Simulation summary

Task: estimate the r2SCAN meta-GGA result for ordered Cd$_{0.8}$Hg$_{0.2}$Se [I$\bar{4}$].
Answer: lowest Γ-point phonon frequency excluding acoustic modes (imaginary reported as negative) 33.74 1/cm, κ$_{l}$,avg (300 K) 1.841 W/m-K, phonon thermal conductivity perpendicular to the c-axis at room temperature 1.894 W/m-K and orientation-averaged phonon thermal conductivity at room temperature for isotopically pure material 1.853 W/m-K

Task: estimate the HSE06 hybrid DFT result for Mg6Bi2N [Fm-3m].
Answer: lowest Γ-point phonon frequency excluding acoustic modes (imaginary reported as negative) 69.17 1/cm

Task: estimate the r2SCAN meta-GGA result for Ca3Ga2As4 [C2/c].
Answer: calculated E$_{g}$ 1.0 eV

Task: estimate the SevenNet-l3i5 (machine-learned potential) result for Al$_{2}$GaZnIr$_{2}$Ti$_{3}$ [Amm2].
Answer: mean atomic volume 15 Å^3/atom

Task: estimate the HSE06+D3(BJ) result for Au$_{2}$P$_{2}$Se$_{3}$S [P1].
Answer: enthalpy of formation 0.0 eV atom⁻¹

Q: What does HISS give for Pt3Si2 [Cmcm]?
A: The DOS near E$_{F}$ (about ±0.4 eV) is 0.250 states/eV per atom.

Task: estimate the rev-vdW-DF2 result for SrPd2Sn2 [I4/mmm].
Answer: DOS near E$_{F}$ (about ±0.2 eV) 0.557 states/eV per atom

Task: estimate the DFT (PBEsol) result for Ni$_{2}$TaB$_{2}$ [I4/mmm].
Answer: B$_{0}$ 300 GPa

Q: What does GFN1-xTB (tight binding) give for CaF2-type NiSi$_{2}$ (-1.5% (110) biaxial strain)?
A: The lowest Γ-point phonon frequency excluding acoustic modes (imaginary reported as negative) is 151.1 1/cm.

Q: What does PET-OMAD-S (machine-learned potential) give for Ir$_{6}$TiHfSc$_{4}$ [C2/m]?
A: The polycrystalline shear modulus in the Voigt-Reuss-Hill approximation is 51.87 GPa, the VRH Young's modulus is 141.9 GPa, the Γ-point frequency of the computational cell's topmost phonon branch is 283.9 1/cm, the Poisson's ratio (Hill) is 0.367, the polycrystalline P-wave velocity is 4.302 km/s and the S-wave velocity of the polycrystalline material is 1.970 km/s.

Q: What does DFT-LDA give for GaAgZr [I4mm]?
A: The DOS near E$_{F}$ (about ±0.2 eV) is 0.409 states/eV per atom and the mean Fermi speed is 5.128 10⁵ m/s.

Task: estimate the r2SCAN meta-GGA result for Mg$_{2}$SiSe$_{4}$ [I$\bar{4}$2m].
Answer: mean high-frequency relative permittivity 4.560, static refractive index n(0) averaged over directions 2.135 and optical anisotropy Δn (n$_{e}$ − n$_{o}$) 0.013